DFT (r2SCAN) gives TiIrP [F-43m] a hole eff. mass (directional harmonic avg.) of 0.471 m0.